Crystal, Symmetry, System, Theory, Substitutional energy [eV]
TiY₅N₆, No. 12, "O incorporated on the N sublattice (O_N) (site 1 of 2), 1 in 18", SevenNet-0 (machine-learned potential), -3.01